Simulation summary

compound; space group; theory; calculated band gap [eV]
ScNi4Pb; Cmmm; HSE; 0.00